{"formula": "CuSbTe2", "sg": "Pnma, no. 62", "case": "temperature: 600, bands: hse06, carriers: electrons, doping: 19", "xc": "strained cells' stresses (r2SCAN+rVV10)", "longitudinal elastic modulus (AMSET input) [GPa]": 70}
{"formula": "Ag2AuGe2Si3P6", "sg": "I-42m, no. 121", "case": "temperature: 900, bands: hse06, carriers: holes, doping: 19", "xc": "strained cells' stresses (r2SCAN)", "longitudinal elastic modulus (AMSET input) [GPa]": 145}
{"formula": "Cu6HfTaTe7I", "sg": "R3m, no. 160", "case": "temperature: 300, bands: hse06, carriers: electrons, doping: 19", "xc": "strained cells' stresses (r2SCAN)", "longitudinal elastic modulus (AMSET input) [GPa]": 57}
{"formula": "Ag3Sn5P6", "sg": "I-43m, no. 217", "case": "temperature: 600, bands: hse06, carriers: holes, doping: 19", "xc": "strained cells' stresses (r2SCAN+rVV10)", "longitudinal elastic modulus (AMSET input) [GPa]": 104}
{"formula": "Sb2TeSe2", "sg": "Pnma", "case": "temperature: 600, carriers: electrons, doping: 19", "xc": "strained cells' stresses (r2SCAN+rVV10)", "longitudinal elastic modulus (AMSET input) [GPa]": 34}
{"formula": "Ba3BiN", "sg": "R-3m, no. 166", "case": "temperature: 600, bands: hse06, carriers: holes, doping: 19", "xc": "strained cells' stresses (r2SCAN+rVV10)", "longitudinal elastic modulus (AMSET input) [GPa]": 56}
{"formula": "HgAsP", "sg": "Pna2_1, no. 33", "case": "temperature: 600, bands: hse06, carriers: holes, doping: 19", "xc": "strained cells' stresses (r2SCAN+rVV10)", "longitudinal elastic modulus (AMSET input) [GPa]": 89}
{"formula": "AuAlTe2", "sg": "Ibam, no. 72", "case": "temperature: 900, bands: hse06, carriers: electrons, doping: 19", "xc": "strained cells' stresses (r2SCAN+rVV10)", "longitudinal elastic modulus (AMSET input) [GPa]": 44}
{"formula": "Be3As2", "sg": "I-42d, no. 122", "case": "temperature: 300, bands: hse06, carriers: electrons, doping: 19", "xc": "strained cells' stresses (r2SCAN+rVV10)", "longitudinal elastic modulus (AMSET input) [GPa]": 170}
{"formula": "CuZnAuSiTe4", "sg": "I-4, no. 82", "case": "temperature: 600, bands: hse06, carriers: electrons, doping: 19", "xc": "strained cells' stresses (r2SCAN+rVV10)", "longitudinal elastic modulus (AMSET input) [GPa]": 93}
{"formula": "Bi3SbS6", "sg": "R-3m, no. 166", "case": "temperature: 900, bands: hse06, carriers: holes, doping: 19", "xc": "strained cells' stresses (r2SCAN+rVV10)", "longitudinal elastic modulus (AMSET input) [GPa]": 64}
{"formula": "MgTe9", "sg": "C2, no. 5", "case": "temperature: 600, bands: hse06, carriers: holes, doping: 19", "xc": "strained cells' stresses (r2SCAN+rVV10)", "longitudinal elastic modulus (AMSET input) [GPa]": 46}
{"formula": "CaAl2Si2-type BaMg2As2", "case": "temperature: 300, bands: hse06, carriers: holes, doping: 19", "xc": "strained cells' stresses (r2SCAN)", "longitudinal elastic modulus (AMSET input) [GPa]": 98}
{"formula": "AuSbTe", "sg": "P212121", "xc": "strained cells' stresses (r2SCAN+rVV10)", "longitudinal elastic modulus (AMSET input) [GPa]": 60}
{"formula": "ZnAl2SnAs4", "sg": "I-4, no. 82", "case": "temperature: 300, bands: hse06, carriers: electrons, doping: 19", "xc": "strained cells' stresses (r2SCAN)", "longitudinal elastic modulus (AMSET input) [GPa]": 123}
{"formula": "RbTlIn2Se4", "sg": "P4/nbm, no. 125", "case": "temperature: 600, bands: hse06, carriers: electrons, doping: 19", "xc": "strained cells' stresses (r2SCAN+rVV10)", "longitudinal elastic modulus (AMSET input) [GPa]": 51}
{"formula": "Mg3BiN", "sg": "Pm-3m, no. 221", "case": "temperature: 600, bands: hse06, carriers: holes, doping: 19", "xc": "strained cells' stresses (r2SCAN+rVV10)", "longitudinal elastic modulus (AMSET input) [GPa]": 167}
{"formula": "KAlSb4", "sg": "Pnma, no. 62", "case": "temperature: 600, bands: hse06, carriers: electrons, doping: 19", "xc": "strained cells' stresses (r2SCAN+rVV10)", "longitudinal elastic modulus (AMSET input) [GPa]": 50}
{"formula": "ZrRuOsSi", "sg": "P4/nmm, no. 129", "case": "temperature: 300, bands: hse06, carriers: holes, doping: 19", "xc": "strained cells' stresses (r2SCAN)", "longitudinal elastic modulus (AMSET input) [GPa]": 396}
{"formula": "MgSb2Te4", "sg": "R-3m, no. 166", "case": "temperature: 300, bands: hse06, carriers: electrons, doping: 19", "xc": "strained cells' stresses (r2SCAN+rVV10)", "longitudinal elastic modulus (AMSET input) [GPa]": 56}
{"formula": "Ra2YBiO6", "sg": "Fm-3m, no. 225", "case": "temperature: 900, bands: hse06, carriers: electrons, doping: 19", "xc": "strained cells' stresses (r2SCAN)", "longitudinal elastic modulus (AMSET input) [GPa]": 227}
{"formula": "Ag2ZnIn2S5", "sg": "Cm, no. 8", "xc": "strained cells' stresses (r2SCAN)", "longitudinal elastic modulus (AMSET input) [GPa]": 86}
{"formula": "Zn3As2Se6", "sg": "I-43m, no. 217", "case": "temperature: 900, bands: hse06, carriers: electrons, doping: 19", "xc": "strained cells' stresses (r2SCAN)", "longitudinal elastic modulus (AMSET input) [GPa]": 50}
{"formula": "Ba3Th3Au6Sb8", "sg": "R3, no. 146", "case": "temperature: 300, bands: hse06, carriers: holes, doping: 19", "xc": "strained cells' stresses (r2SCAN+rVV10)", "longitudinal elastic modulus (AMSET input) [GPa]": 121}